First-principles data

Compound, Space group, Functional, Formation energy [eV/atom]
orthorhombic CmWN₃, "Ama2, No. 40", r²SCAN, -1.08
CuMg14NiO16, P4/mmm, r2SCAN+U, -2.78